DFT results

Cs2ZrAs2O6 (P-3m1, No. 164) by DFT-r2SCAN → mean atoms-in-molecules (AIM) basin volume for Cs 33.3 Å^3, mean atoms-in-molecules (AIM) basin volume for Zr 10.3 Å^3, mean atoms-in-molecules (AIM) basin volume for As 13.9 Å^3, mean atoms-in-molecules (AIM) basin volume for O 15.9 Å^3
Cm2CF2 (P-3m1) by DFT-r2SCAN → mean atomic basin volume of curium from Bader analysis 18.6 Å^3, mean atoms-in-molecules (AIM) basin volume for C 18.5 Å^3, mean atoms-in-molecules (AIM) basin volume for F 12.9 Å^3
SrGeRuO5 (C2/c, No. 15) by DFT-r2SCAN → mean atoms-in-molecules (AIM) basin volume for Sr 16.2 Å^3, mean atoms-in-molecules (AIM) basin volume for Ge 7.9 Å^3, mean atoms-in-molecules (AIM) basin volume for Ru 10.9 Å^3, mean atoms-in-molecules (AIM) basin volume for O 13.6 Å^3
Y2CoRhO6 (P2_1/c, No. 14) by r²SCAN+U → mean atoms-in-molecules (AIM) basin volume for Y 11.6 Å^3, mean atoms-in-molecules (AIM) basin volume for Co 7.3 Å^3, mean atoms-in-molecules (AIM) basin volume for Rh 11.5 Å^3, mean atoms-in-molecules (AIM) basin volume for O 11.1 Å^3
C13H12ClNO2 (P-1, No. 2) by r²SCAN+rVV10 → mean atoms-in-molecules (AIM) basin volume for C 9.1 Å^3, mean atoms-in-molecules (AIM) basin volume for H 6.5 Å^3, mean atoms-in-molecules (AIM) basin volume for O 15.9 Å^3, mean atoms-in-molecules (AIM) basin volume for N 15.3 Å^3, mean atoms-in-molecules (AIM) basin volume for Cl 27.9 Å^3
Sr2Ag6P5 (I4/mmm, No. 139) by DFT-r2SCAN → mean atoms-in-molecules (AIM) basin volume for Sr 18.3 Å^3, mean atoms-in-molecules (AIM) basin volume for Ag 19.1 Å^3, mean atoms-in-molecules (AIM) basin volume for P 21.1 Å^3
Ca2MgIr2In3 (Cm) by DFT-r2SCAN → mean atoms-in-molecules (AIM) basin volume for Ca 14.4 Å^3, mean atoms-in-molecules (AIM) basin volume for Mg 8.3 Å^3, mean atoms-in-molecules (AIM) basin volume for Ir 32.1 Å^3, mean atoms-in-molecules (AIM) basin volume for In 25.7 Å^3
Co2ZnAl (Fm-3m, No. 225) by DFT-r2SCAN → mean atoms-in-molecules (AIM) basin volume for Co 14.7 Å^3, mean atoms-in-molecules (AIM) basin volume for Zn 11.0 Å^3, mean atoms-in-molecules (AIM) basin volume for Al 5.6 Å^3
TiWCr2 (Fm-3m, No. 225) by DFT-r2SCAN → mean atoms-in-molecules (AIM) basin volume for Ti 9.7 Å^3, mean atoms-in-molecules (AIM) basin volume for W 20.1 Å^3, mean atoms-in-molecules (AIM) basin volume for Cr 12.9 Å^3
Th3P4-type La3Te4 by r²SCAN+rVV10 → mean atoms-in-molecules (AIM) basin volume for La 23.4 Å^3, mean atoms-in-molecules (AIM) basin volume for Te 38.7 Å^3
V7C3 (Pnma, No. 62) by DFT-r2SCAN → mean atoms-in-molecules (AIM) basin volume for V 10.0 Å^3, mean atoms-in-molecules (AIM) basin volume for C 10.9 Å^3
Ca2NiGa (R3m, No. 160) by r²SCAN+rVV10 → mean atoms-in-molecules (AIM) basin volume for Ca 24.5 Å^3, mean atoms-in-molecules (AIM) basin volume for Ni 29.1 Å^3, mean atoms-in-molecules (AIM) basin volume for Ga 29.4 Å^3